amorphous oxide of In and Zn in the atomic ratio 1:3, 12 O atoms (those within 4 Å of the defect) at an O vacancy holding one H (charge -1; as H on metal; the missing O was bonded to 2 In and 2 Zn; nearest metals Zn at 2.1 Å, In at 2.2 Å, In at 2.3 Å, Zn at 2.8 Å and Zn at 3.0 Å) | r2SCAN (remark: not checked against measurements; a learned potential made the glass; it may ionize in a larger cell; metals trap two of the electrons, and in HSE06 such forms are almost never as stable as charge +1; without the cell's charged background, about 0.2 eV higher per unit of positive charge) | mean initial-state O 1s core-level shift (CLS) in binding energy vs. the same atoms without the defect: -0.03 eV
amorphous oxide of In and Ga in the atomic ratio 1:5, 13 non-hydroxyl O atoms (those within 4 Å of the defect) at interstitial H (charge +1; as a hydroxyl; nearest metals Ga at 2.5 Å, In at 2.6 Å, Ga at 2.6 Å, Ga at 2.7 Å and In at 2.8 Å) | r2SCAN (remark: not checked against measurements; a learned potential made the glass; without the cell's charged background, about 0.2 eV higher per unit of positive charge) | mean initial-state O 1s core-level shift (CLS) in binding energy vs. the same atoms without the defect: 0.18 eV
amorphous oxide of In and Zn in the atomic ratio 1:2, 84 O atoms, defect-free, quenched sample 3 | r2SCAN (remark: not checked against measurements; a learned potential made the glass) | initial-state ΔBE(O 1s), avg. of the 35 atoms bonded to 2 In + 2 Zn vs. avg. of all O: 0.09 eV | initial-state ΔBE(O 1s), avg. of the 8 atoms bonded to 3 In + 1 Zn vs. avg. of all O: 0.02 eV | site-averaged O 1s binding energy shift ΔEB neglecting final-state effects for the 3 atoms with a first coordination shell of 4 In, relative to the overall O average: -0.03 eV | initial-state ΔBE(O 1s), avg. of the 19 atoms bonded to 1 In + 3 Zn vs. avg. of all O: -0.12 eV | site-averaged O 1s binding energy shift ΔEB neglecting final-state effects for the 11 atoms with a first coordination shell of 4 Zn, relative to the overall O average: 0.06 eV
amorphous Ga-Zn oxide (Ga:Zn = 5:1), 13 O atoms (those within 4 Å of the defect) at an O vacancy (charge 0; the missing O was bonded to 1 Ga and 2 Zn; nearest metals Ga at 1.5 Å, Zn at 1.6 Å, Zn at 2.5 Å, Ga at 3.2 Å and Ga at 3.5 Å) | r2SCAN (remark: not checked against measurements; a learned potential made the glass) | mean initial-state O 1s core-level shift (CLS) in binding energy vs. the same atoms without the defect: 0.00 eV